DFT results

TaVSe5 (I4mm) by SCAN (remark: doubtful) -> maximum atom-resolved spin moment 1.303 Bohr magnetons